With PBEsol, we obtain for In2Li2SiS6 (space group Cc) a ΔE_f of -0.88 eV per atom.
With OFR2, we obtain for Zr2Ag (space group I4/mmm) a ΔE_f of -0.12 eV per atom.